Formula	Space group	System	Theory	Result
ordered GeSe0.75S0.25	#2	Ge 3d5/2 photoelectron line	HSE06	VBM-referenced binding energy (BE) 29.28 eV
15R-CSi	-	Si 2p3/2 photoelectron line	HSE06	VBM-referenced binding energy (BE) 98.83 eV
C8H8CuN6O4	P21/c	O 1s core level	HSE06	VBM-referenced binding energy (BE) 530.64 eV
Sr4PdO6	R-3c	O 1s core level	HSE06	VBM-referenced binding energy (BE) 526.31 eV
Sr3V2O8	R-3m	Sr 3d5/2 core level	HSE06	VBM-referenced binding energy (BE) 129.44 eV
CaFe2O4-type O4SrY2	-	Y 3d5/2 photoelectron line	HSE06	VBM-referenced binding energy (BE) 152.90 eV
MoO5V	#85	O 1s photoelectron line	HSE06	VBM-referenced binding energy (BE) 527.87 eV
SiS2	P21/c	S 2p3/2 core level	HSE06	VBM-referenced binding energy (BE) 160.36 eV
pyrochlore Lu2O7Sn2	-	Lu 4d5/2 photoelectron line	HSE06	VBM-referenced binding energy (BE) 188.54 eV
hexagonal Si2W	#180	W 4f photoelectron line, reference: tungsten, in space group 229	r2SCAN	VBM-referenced binding energy (BE) 31.62 eV; chemical shift of the core level 0.22 eV; core-level binding energy shift due to initial-state effects 0.14 eV; final-state contribution to the core-level shift 0.08 eV
Ba2F6Pd	#64	Ba 3d photoelectron line, reference: barium, in space group 229	r2SCAN	VBM-referenced binding energy (BE) 778.96 eV; chemical shift of the core level -1.54 eV; core-level binding energy shift due to initial-state effects -4.27 eV; final-state contribution to the core-level shift 2.73 eV
Ba3O5Ti	#140	Ba 3d photoelectron line, reference: barium, in space group 229	r2SCAN	VBM-referenced binding energy (BE) 779.00 eV; chemical shift of the core level -1.50 eV; core-level binding energy shift due to initial-state effects -3.30 eV; final-state contribution to the core-level shift 1.80 eV